Crystal & System & Method & Remark & Saddle-point imaginary-mode frequency (lower bound) [1/cm] \\
\hline
low-cristobalite SiO$_{2}$(101) carrying 4.9 single (Q³) SiOH groups per 100 Å² & reaction O-SiH2(NHtBu)* + HCOOH → O-SiH2(O2CH)* + tBuNH2 (co-reactant's ligand exchange; following O-H* + SiH2(NHtBu)2 → O-SiH2(NHtBu)* + tBuNH2; the grafted Si is bonded to one O of the surface), simulation cell of area 1.63 nm² & r2SCAN+rVV10 & the saddle covers only a later part of the step; so low a frequency is only rough & 76 \\